First-principles data

According to HSEsol, Aurivillius-phase BaBi$_{2}$Ta$_{2}$O$_{9}$ [I4/mmm] has a magnetic moment of 0.00 μB per atom. According to r²SCAN, Mg$_{4}$Ag$_{2}$In$_{5}$ [P2/m] has a formation energy of -0.14 eV per atom. According to r²SCANh, monoclinic Cu$_{2}$GeS$_{3}$ has a formation energy of -0.45 eV per atom. In experiments on Cu2GeS3 (Cc), the formation enthalpy is -213.7 kJ/mol (298 K, EMF). At the r²SCAN level, the (100) surface of Hf4MoN4 [I4/m] shows a surface energy of 2.28 J/m². At the G₀W₀@r²SCAN, before the exciton level, BaB$_{4}$S$_{7}$ [Pmn2$_{1}$] shows a calculated band gap by G0W0, before the exciton of 4.20 eV. At the r²SCAN's bands fitted to HSE06's (with spin-orbit coupling) level, Sr-åkermanite (Sr$_{2}$MgSi$_{2}$O$_{7}$) [P-42$_{1}$m] shows a band gap of the bands used, in HSE06 with spin-orbit coupling of 6.38 eV. According to r²SCAN, ScNi$_{4}$As$_{2}$ [P4$_{2}$/mnm] has a phonon-limited resistivity at 300 K along the best direction in r2SCAN, with any correction for spin-orbit coupling of 21.32 μΩ cm. According to r²SCAN, a Sc$_{5}$Se$_{3}$(021) slab [Pnma] has a work function of 3.18 eV. According to r²SCAN, Cu$_{2}$AsS$_{3}$ [Cmc2$_{1}$] has a formation energy of -0.23 eV per atom. According to r²SCAN, chalcopyrite LiGaTe$_{2}$ [I-42d] has a lattice thermal conductivity along a at 300 K by the Boltzmann equation in r2SCAN of 5.75 W/(m K), a lattice thermal conductivity along b at 300 K by the Boltzmann equation in r2SCAN of 5.75 W/(m K), a lattice thermal conductivity along c at 300 K by the Boltzmann equation in r2SCAN of 8.11 W/(m K), a free path beyond which half of the heat is carried at 300 K by the Boltzmann equation in r2SCAN of 130.3 nm, a mean lattice thermal conductivity with one isotope of each element at 300 K by the Boltzmann equation in r2SCAN of 6.75 W/(m K) and a share of the heat-carrying phonons' scattering that is by four-phonon collisions at 300 K by the Boltzmann equation in r2SCAN of 19.3 %. At the r²SCAN+rVV10 level, Mg$_{3}$CdTe$_{4}$ [P-43m] shows a density of 4.29 g/cm³, an energy above competing phases of 2 meV/atom and a cohesive energy of 3.00 eV/atom. At the r²SCAN+rVV10 level, the (102) surface of Cd4Se3S [I-42m] shows a surface energy of 0.50 J/m².